First-principles data

compound  space group  case  method  formation energy [eV]
sodium iron arsenide  P4/nmm  neutral Na-site vacancy (VNa), 24-atom supercell, referenced to the pure elements  PBEsol  0.93
galena (lead sulfide)  Fm3̄m  neutral Pb-site vacancy (VPb), S-rich case, periodic cell with 32 atoms  PBEsol  1.25